First-principles data

indium gallium antimonide In₆GaSb₇ in R3, #146 / DFT-r2SCAN / GH 23.45 GPa / modulus of elasticity (Hill average) 59.79 GPa / c11 79.93 GPa / c12 28.89 GPa / c13 23.99 GPa / c33 84.94 GPa
AuCuCoSn intermetallic in Ama2, #40 / PET-OMat-S (machine-learned potential) / GH 27.66 GPa / modulus of elasticity (Hill average) 76.33 GPa / VRH Poisson's ratio 0.380 / aggregate compressional wave velocity VP 3.477 km s⁻¹ / shear sound speed (polycrystalline) 1.532 km s⁻¹ / Debye temperature from elastic wave velocities 206.8 K
La3Au2 in I4/mmm / SevenNet-l3i5 (machine-learned potential) (remark: doubtful: it relaxed to a cell whose proportions differ from the given one's by over 8%) / GH 12.92 GPa / modulus of elasticity (Hill average) 35.39 GPa / c11 62.17 GPa / c12 34.43 GPa / c13 36.52 GPa / c33 67.46 GPa
TaAu₅ intermetallic in P6̄2m, #189 / EAM (force field) / GH 20.65 GPa / modulus of elasticity (Hill average) 59.24 GPa / c11 179.8 GPa / c12 149.4 GPa / c13 118.4 GPa / c33 222.7 GPa
RuCoNi₂Al₄ intermetallic in Amm2, #38 / PET-OMat-S (machine-learned potential) / GH 89.00 GPa / modulus of elasticity (Hill average) 227.3 GPa / VRH Poisson's ratio 0.277 / aggregate compressional wave velocity VP 6.672 km s⁻¹ / shear sound speed (polycrystalline) 3.706 km s⁻¹ / Debye temperature from elastic wave velocities 531.8 K
EuAgTeF in P4/nmm, #129 / DFT-PBEsol / GH 23.80 GPa / modulus of elasticity (Hill average) 62.82 GPa / c11 96.35 GPa / c12 41.32 GPa / c13 46.98 GPa / c33 66.68 GPa
sodium lithium tin chloride NaLiSn₂Cl₆ in R3, #146 / MACE-MPA-0 (machine-learned potential) / GH 3.63 GPa / modulus of elasticity (Hill average) 9.35 GPa / c11 17.59 GPa / c12 9.98 GPa / c13 2.04 GPa / c33 9.63 GPa
Hg₇Se₆Te in R3m, #160 / Stillinger-Weber (force field) / GH 17.45 GPa / modulus of elasticity (Hill average) 46.82 GPa / c11 73.56 GPa / c12 37.54 GPa / c13 35.63 GPa / c33 79.12 GPa
Pd₄Cu₅ intermetallic in Immm, #71 / MACE-MPA-0 (machine-learned potential) / GH 49.09 GPa / modulus of elasticity (Hill average) 132.2 GPa / VRH Poisson's ratio 0.347 / aggregate compressional wave velocity VP 4.559 km s⁻¹ / shear sound speed (polycrystalline) 2.209 km s⁻¹ / Debye temperature from elastic wave velocities 309.4 K
niobium tin carbide Nb₃SnC in Cmcm, #63 / PET-MAD-S 1.6 (machine-learned potential) / GH 66.62 GPa / modulus of elasticity (Hill average) 174.7 GPa / VRH Poisson's ratio 0.311 / aggregate compressional wave velocity VP 5.409 km s⁻¹ / shear sound speed (polycrystalline) 2.832 km s⁻¹ / Debye temperature from elastic wave velocities 371.4 K
Ga5AlN3P3 in Cm / PET-MAD-S 1.6 (machine-learned potential) / GH 70.62 GPa / modulus of elasticity (Hill average) 177.1 GPa / VRH Poisson's ratio 0.254 / estimated Vickers hardness (empirical correlation) 10.66 GPa / aggregate compressional wave velocity VP 6.800 km s⁻¹ / shear sound speed (polycrystalline) 3.904 km s⁻¹
beryllium mercury zinc selenide BeHgZn₃Se₅ in C222, #21, C2-type order, 40% pairs of dissimilar atoms / PET-OMat-S (machine-learned potential) / GH 26.03 GPa / modulus of elasticity (Hill average) 67.50 GPa / highest phonon frequency at q = 0 for the cell used in the calculation 470.3 1/cm / VRH Poisson's ratio 0.296 / aggregate compressional wave velocity VP 3.991 km s⁻¹ / shear sound speed (polycrystalline) 2.147 km s⁻¹
hafnium niobium chromium nitride HfNb₅CrN₇ in I4mm, #107 / MACE-MPA-0 (machine-learned potential) / GH 70.31 GPa / modulus of elasticity (Hill average) 194.4 GPa / c11 399.5 GPa / c12 276.5 GPa / c13 173.3 GPa / c33 445.0 GPa
In2Al4Sb3As3 in P3m1 / PET-OMat-S (machine-learned potential) / GH 23.33 GPa / modulus of elasticity (Hill average) 60.31 GPa / c11 76.17 GPa / c12 33.42 GPa / c13 29.50 GPa / c33 100.8 GPa
Cr3GaN in Cmcm, on the lattice of Ti3GaN / DFT-r2SCAN (remark: doubtful) / GH 71.98 GPa / modulus of elasticity (Hill average) 166.8 GPa / VRH Poisson's ratio 0.158 / aggregate compressional wave velocity VP 5.492 km s⁻¹ / shear sound speed (polycrystalline) 3.499 km s⁻¹ / Debye temperature from elastic wave velocities 480.4 K
yttrium palladium oxide Y₂Pd₂O₅ in P4₂/m, #84, lattice fixed to that of Y₂Co₂O₅ / DFT-r2SCAN / GH 75.03 GPa / modulus of elasticity (Hill average) 203.2 GPa / c11 328.1 GPa / c12 167.3 GPa / c13 172.1 GPa
wurtz-stannite Ag2HgGeS4 in Pmn21 / MACE-MPA-0+D3(BJ) (machine-learned potential) / GH 11.93 GPa / modulus of elasticity (Hill average) 33.48 GPa / VRH Poisson's ratio 0.403 / aggregate compressional wave velocity VP 3.621 km s⁻¹ / shear sound speed (polycrystalline) 1.460 km s⁻¹ / Debye temperature from elastic wave velocities 173.4 K
YTiNO₂ in I2₁2₁2₁, #24 / MACE-MPA-0 (machine-learned potential) / GH 84.54 GPa / modulus of elasticity (Hill average) 220.7 GPa / VRH Poisson's ratio 0.305 / aggregate compressional wave velocity VP 7.679 km s⁻¹ / shear sound speed (polycrystalline) 4.066 km s⁻¹ / Debye temperature from elastic wave velocities 593.1 K
copper metagermanate (CuGeO₃) in R3c, #161 / MACE-MPA-0 (machine-learned potential) / GH 56.75 GPa / modulus of elasticity (Hill average) 153.8 GPa / c11 288.6 GPa / c12 157.7 GPa / c13 114.8 GPa / c33 252.4 GPa
Hg₅ZnS₂Te₄ in Cm, #8 / PET-OMat-S (machine-learned potential) / GH 14.53 GPa / modulus of elasticity (Hill average) 38.78 GPa / VRH Poisson's ratio 0.334 / aggregate compressional wave velocity VP 2.867 km s⁻¹ / shear sound speed (polycrystalline) 1.432 km s⁻¹ / Debye temperature from elastic wave velocities 150.5 K
zinc copper selenide Zn₃CuSe₄ in P4̄3m, #215 / DFT-r2SCAN / GH 21.55 GPa / modulus of elasticity (Hill average) 58.38 GPa / c11 83.50 GPa / c12 58.73 GPa / c44 31.21 GPa / VRH Poisson's ratio 0.355
ZrVCu₂Sn₄ intermetallic in P4mm, #99, lattice fixed to that of ZrVCu₂Ge₄ / PET-OMat-S (machine-learned potential) / GH 68.25 GPa / modulus of elasticity (Hill average) 187.6 GPa / c11 329.4 GPa / c12 301.3 GPa / c13 192.8 GPa / c33 273.7 GPa
Y3SiN in Pm-3m / DFT-PBEsol / GH 68.62 GPa / modulus of elasticity (Hill average) 168.4 GPa / c11 221.0 GPa / c12 43.80 GPa / c44 57.79 GPa / VRH Poisson's ratio 0.227
yttrium molybdenum nitride YMoN₃ in Ama2, #40 / PET-OMAD-S (machine-learned potential) / GH 60.19 GPa / modulus of elasticity (Hill average) 156.6 GPa / VRH Poisson's ratio 0.301 / aggregate compressional wave velocity VP 6.361 km s⁻¹ / shear sound speed (polycrystalline) 3.396 km s⁻¹ / Debye temperature from elastic wave velocities 463.8 K